Simulation summary

[r²SCAN+rVV10] Ag16Hg8FeSn7Se8S24 (space group Cm): ΔHf = -0.27 eV/atom
[DFT-r2SCAN] Y3HfIr4 (space group P4/mmm): ΔHf = -0.91 eV/atom
[DFT-r2SCAN] Mg2RuGa (space group P6_3/mmc): ΔHf = -0.21 eV/atom
[r²SCAN+rVV10] CuSn2As3 (space group Cc): ΔHf = -0.09 eV/atom